Calculated properties

transition-state theory on optB88-vdW//r²SCAN+rVV10 run on NH2-functionalized α-cristobalite SiO2(101) (4.9 groups nm⁻²), reaction NH2* + aniline → NHPh* + NH3, 1.63 nm² supercell, gas pressure 10 Pa (remark: r2SCAN+rVV10 missed its lab check on sticking probabilities; the slab has a lower form; the surface is metastable, as it has a lower form) finished: activation energy of the reaction from the adsorbed state, from the local Arrhenius slope at 250 °C = 1.42 eV, lg(k/s⁻¹) for the reaction starting from the adsorbed state, 250 °C = -2.0, log10 of the reverse rate constant in s⁻¹ at 250 °C = -1.6, base-10 logarithm of the reactive sticking coefficient, 250 °C = -12.2